{"compound": "orthorhombic Pt7RhZr2(010)", "space_group": "No. 65", "method": "DFT (r2SCAN)", "surface energy σ [J m⁻²]": 1.71}
{"compound": "tetragonal BOTi2", "space_group": "No. 141", "method": "DFT (r2SCAN)", "remark": "the magnetic order is undecided", "highest magnetic moment on any atom [Bohr magnetons]": 0.25, "net magnetization [T]": 0.00, "abs((N_↑ − N_↓)/(N_↑ + N_↓)) at E_F [%]": 0.00, "magnetic energy difference ΔE = E_other − E_FM (lowest-energy other order) [meV per magnetic atom]": -1}
{"compound": "triclinic CsSSe2Sn", "space_group": "No. 2", "method": "HSE06 with spin-orbit coupling", "theoretical band gap E_g [eV]": 1.98}
{"compound": "La6Nd4Ir23", "space_group": "C2/m", "method": "DFT (r2SCAN)", "formation enthalpy [eV per atom]": -0.67}
{"compound": "hexagonal B6N6Zn", "space_group": "No. 189", "method": "DFT (r2SCAN)", "volume per atom [Å3/atom]": 11.4}
{"compound": "TaMo2Ga2B4", "space_group": "Immm", "method": "DFT (r2SCAN)", "net magnetization [μB per atom]": 0.00}
{"compound": "monoclinic As8Bi23MoTe24", "space_group": "No. 8", "method": "r2SCAN+rVV10", "highest magnetic moment on any atom [Bohr magnetons]": 2.18, "net magnetization [T]": 0.00, "magnetic energy difference ΔE = E_other − E_FM (lowest-energy other order) [meV per magnetic atom]": -1}
{"compound": "Ho2Te3", "space_group": "C2/m", "method": "r2SCAN+D4", "G-modulus [GPa]": 16, "Young's modulus [GPa]": 40}
{"compound": "monoclinic Co2Mg3Mn2O8", "space_group": "No. 12", "method": "r2SCAN+U", "formation enthalpy [eV per atom]": -2.21}
{"compound": "triclinic AlCd2LiS6Zn2", "space_group": "No. 1", "system": "substitutional phosphorus impurity at the sulfur site (PS)", "method": "the study of a defect (r2SCAN+rVV10, along one configuration coordinate)", "room-temperature spectral width of the acceptor emission [eV]": 0.35, "defect Huang-Rhys factor S": 11.8}
{"compound": "orthorhombic Bi3O7Sn", "space_group": "No. 20", "method": "r2SCAN+rVV10", "formation enthalpy [eV per atom]": -1.42}
{"compound": "tetragonal Be3Te4Zn", "space_group": "No. 115", "method": "hybrid DFT (HSE06)", "theoretical band gap E_g [eV]": 2.65}